DFT results

compound	symmetry	system	functional	remark	result
scandium aluminum antimonide (ScAl₄Sb₅)	I-4, no. 82	-	r2SCAN	-	mean atomic volume 30.8 Å^3/atom
scandium rhodium silicide (ScRhSi)	P-62m, no. 189	-	SCAN	-	calculated energy band gap 0.00 eV
Ba2Mg2Sb2O	P63/mmc	-	PET-OMat-S (machine-learned potential)	-	elastic stiffness coefficient c44 30.06 GPa; VRH Poisson's ratio 0.252; longitudinal wave velocity of the polycrystalline aggregate 3.867 km/s; S-wave velocity of the polycrystalline material 2.228 km/s; elastic-constant Debye temperature T_D 238.9 K
Zr₂Te₃SeCl₄	Cm, no. 8	-	r2SCAN	-	lowest optical-branch frequency at the BZ center (negative for an imaginary mode) 55.06 cm^-1
intermetallic BaAgSn	P6₃/mmc, no. 194	-	r2SCAN+SOC	-	lowest optical-branch frequency at the BZ center (negative for an imaginary mode) 47.06 cm^-1
BaCaZnCd	F-43m	-	PBEsol	-	electronic DOS in a window of about ±0.2 eV centered on the Fermi energy 0.774 states/eV per atom; mean Fermi speed 4.036 10⁵ m/s; Hill-averaged shear modulus G_H 14.41 GPa; Hill Young's modulus E_H 37.10 GPa; elastic stiffness coefficient c11 44.04 GPa; elastic stiffness coefficient c12 21.55 GPa
VCuAuAgTe₄	P222, no. 16	-	HISS	-	calculated min. direct gap 1.249 eV
cadmium yttrium selenide (CdY₄Se₇)	Cm, no. 8	cell parameters taken from MgY₄Se₇	GW (G0W0@PBEsol)	-	calculated energy band gap 1.46 eV
intermetallic Zr₆CuGa	Pm-3, no. 200	-	r2SCAN	-	electronic DOS in a window of about ±0.2 eV centered on the Fermi energy 0.871 states/eV per atom
intermetallic Ba₂Sr₂Ag	P4/mmm, no. 123	-	PBEsol	-	elastic stiffness coefficient c33 30.71 GPa; elastic stiffness coefficient c44 7.00 GPa; direction-averaged Drude plasma frequency 2.368 eV; intraband plasma frequency ω_p (E ∥ ab) 2.370 eV; c-axis unscreened plasma energy 2.366 eV; mean ρ_0 × λ over crystal directions 31.10 10⁻¹⁶ Ω m²
La2InGaO6	R-3	-	r2SCAN	without LO-TO splitting	maximum zone-center phonon frequency (no LO-TO splitting) 680 cm^-1
cesium gold chloride (Cs₂AuCl)	Cmcm, no. 63	+2.4% biaxial strain parallel to (001), zero out-of-plane strain	r2SCAN	-	strain energy E_s 4.223 meV atom⁻¹; mean in-plane normal stress in the tension-positive convention 0.633 GPa
intermetallic CoPtCu₁₀	C2/m, no. 12	-	r2SCAN+rVV10	-	electronic DOS in a window of about ±0.4 eV centered on the Fermi energy 0.339 states/eV per atom; spin polarization near E_F -13.15 %; highest spin magnetic moment among all atomic sites 1.896 Bohr magnetons; enthalpy of mixing ΔH_mix from the Cmmm end members PtCu₅ and CoCu₅ 4.964 meV atom⁻¹
stannite Zn2CuInS4	I-42m	-	PBEsol	-	E_form -0.66 eV atom⁻¹
cesium sodium magnesium arsenide (CsNaMg₂As₂)	P4mm, no. 99	cell parameters taken from CsNaMg₂P₂	HSE06	-	calculated min. direct gap 1.615 eV
Pd₂Ti₂GeSi	R3m, no. 160	+2.4% biaxial strain parallel to (0001), zero out-of-plane strain	PBEsol	doubtful	mean electronic dielectric constant ε_∞ 22.01; long-wavelength index of refraction (isotropic average) 4.692
tin silicide (SnSi₂)	P3m1, no. 156	+3.6% biaxial strain parallel to (0001), zero out-of-plane strain	GFN1-xTB (tight binding)	-	strain energy E_s 26.51 meV atom⁻¹; mean in-plane normal stress in the tension-positive convention 4.300 GPa
indium monoxide	I4/mmm, no. 139	-	PET-OMAD-S (machine-learned potential)	-	mean atomic volume 18.2 Å^3/atom
δ-SnAu	P6₃/mmc, no. 194	uniaxial strain ε = +2% along [1-100]	HISS	-	lowest optical-branch frequency at the BZ center (negative for an imaginary mode) 50.50 cm^-1
SnSe2	R-3m	-	HSE06+D3(BJ)	doubtful: it includes the strain energy of another functional's geometry	E − E_1T 9.57 meV atom⁻¹
gold indium sulfide (AuInS₂)	Pmn2₁, no. 31	-	rev-vdW-DF2	-	calculated energy band gap 0.00 eV
wolframite InTaO4	P2/c	+1% uniaxial strain along [010]	r2SCAN+SOC	-	calculated min. direct gap 4.435 eV
intermetallic YCoAl₅	P4/mmm, no. 123	-	LDA	-	calculated energy band gap 0.00 eV
ZnYAsS	R-3m, no. 166	-	PET-OMAD-S+D3(BJ) (machine-learned potential)	-	lowest optical-branch frequency at the BZ center (negative for an imaginary mode) 56.92 cm^-1
Hf3TiSe8	P1	-	MS0	-	mean atomic volume 22.8 Å^3/atom
Rb₄PI	R-3m, no. 166	-	PBEsol	-	E_form -0.65 eV atom⁻¹
intermetallic WPt₂Cu	Pmmm, no. 47	-	EAM (force field)	-	lowest optical-branch frequency at the BZ center (negative for an imaginary mode) 61.83 cm^-1
calcium tin selenide (CaSn₂Se₃)	I4/mmm, no. 139	-	HISS	-	mean atomic volume 26.9 Å^3/atom
intermetallic CoCu₈	I4/mmm, no. 139	-	PBEsol	-	magnetization M 0.11 μB/atom
HfWZr2C4	Pmmm	-	r2SCAN+SOC	-	E_form -0.77 eV atom⁻¹
rubidium lithium molybdenum fluoride (Rb₂LiMoF₆)	Fm-3m, no. 225	cell parameters taken from K₂LiMoF₆	HSE06	-	average nearest-neighbour interatomic distance 2.220 Å; average distance from the Rb site to its 12 nearest neighbors 2.908 Å
scandium lead niobium oxide (ScPb₂NbO₆)	Amm2, no. 38	-	LDA	doubtful	electron effective mass 1.16 m_0